DFT results

orthorhombic CsHO (space group Pnma, #62), K on the Cs site, 1 of 16 replaced; HSE06; computed maximum gap around the Fermi energy: 5.197 eV; computed electronic gap between occupied and empty levels: 5.197 eV
hexagonal intermetallic Ca2Mg3Ag (space group P6_3/mmc, #194), Hg on the Ag site, 1 of 6 replaced; r2SCAN+SOC; density of states N(E) averaged over approximately EF ± 0.4 eV: 0.575 states/eV per atom
cubic Laves phase NbCo2, Sb on the Co site, x_Sb = 25%; MGGAC; density of states N(E) averaged over approximately EF ± 0.4 eV: 1.124 states/eV per atom
monoclinic Ti2Ta2C3 (titanium tantalum carbide) (space group C2/m, #12), (0 0 1) surface, 5.2 Å thick film; r2SCAN+SOC; surface energy σ: 2.40 J/m²
monoclinic TlZnCl3 (thallium zinc chloride) (space group Cc, #9), neutral vacant Cl site (site 3 of 3), 30-atom supercell, referenced to the pure elements; PBEsol; energy of formation: 3.52 eV
monoclinic TiRe2S3Se3 (space group Cm, #8); LDA; V/N: 18.1 Å³ per atom
Sn6GeSi9 (space group Cm), P substituting for Si (site 8 of 9), 1 in 27; r2SCAN+rVV10; ΔE_sub: 0.40 eV
SrSc2S4 (space group Cmcm); PBEsol; average electron effective mass: 0.53 m_0
Ta3Mo4, (001) film, about 11 Å thick ({100} on the underlying cubic axes), with Nb for the outermost Mo; PBEsol; vacuum work function: 4.06 eV
monoclinic AuCuSi2 (gold copper silicide) (space group P2/m, #10), neutral antisite Si on the Au sublattice, 32 atoms/cell; PBEsol (remark: doubtful: the result may have an error that comes from the set-up or the analysis); mean outward relaxation of the nearest neighbours around the defect: -0.018 Å
hexagonal intermetallic MoFeGa (space group P-62m, #189), neutral vacant Mo site, 27-atom supercell, referenced to the pure elements; PET-OMat-S (machine-learned potential); energy of formation: 1.40 eV
tetragonal GaS (gallium sulfide) (space group I4/mcm, #140); LDA; enthalpy of formation: -0.56 eV per atom [lab value: GaS (P63/mmc): formation enthalpy -209.3 kJ/mol (298 K)]
hexagonal ScSb (scandium antimonide) (space group P6_3/mmc, #194), (11-20) surface, 4.1 Å thick film; PBEsol; valence band maximum below the vacuum level: 5.45 eV
monoclinic Ta2W2C3Si (space group C2/m, #12), (0 1 0) surface, 6.1 Å thick film; PBEsol; density of states N(E) averaged over approximately EF ± 0.2 eV: 0.501 states/eV per atom
trigonal Si5C3 (space group P3m1, #156), (11-20) surface, 6.3 Å thick film; HSE06; computed minimum vertical band gap: 0.270 eV
orthorhombic Cs2LiPO4 (space group Cmc2_1, #36), neutral vacant Cs site (7-fold site), 32 atoms/cell; PBEsol; M_tot per cell: 1 Bohr magnetons; maximum local spin moment: 0.076 Bohr magnetons
cubic intermetallic AgInBi (space group F-43m, #216), (1 1 0) surface, 9.6 Å thick film; r2SCAN+SOC (remark: doubtful); density of states N(E) averaged over approximately EF ± 0.2 eV: 0.452 states/eV per atom
potarite (PdHg) (space group P4/mmm), Au substituting for Pd, 10% Au; r²SCAN; density of states N(E) averaged over approximately EF ± 0.4 eV: 0.295 states/eV per atom
tetragonal intermetallic Y4AgZn (space group P4/mmm, #123), (1 1 0) surface, 12.5 Å thick film; HSE06; vacuum work function: 3.00 eV
hexagonal intermetallic HoCuPb (space group P6_3mc, #186); MACE-MPA-0 (machine-learned potential); enthalpy of formation: -0.39 eV per atom
tetragonal Co2Ge (cobalt germanide) (space group P4/nmm, #129), In on the Ge site, 1 of 8 replaced; r²SCAN (remark: doubtful); ΔE_sub: 1.02 eV
monoclinic GdBiO4 (gadolinium bismuth oxide) (space group P2_1/c, #14); PBEsol; a-axis length: 7.739 Å; unit-cell parameter b: 5.482 Å; c-axis length: 7.752 Å; ρ_calc: 8.742 g/cm^3; mean nearest-neighbor separation: 2.126 Å; β angle of the conventional unit cell: 96.30 °
In5Ga2N7 (space group I-4m2); r2SCAN+SOC; computed maximum gap around the Fermi energy: 0.225 eV; computed electronic gap between occupied and empty levels: 0.225 eV
monoclinic CsRbHOCl (space group Cm, #8), (0 1 0) surface, 10.8 Å thick film; r2SCAN+D4; electron affinity χ: 1.44 eV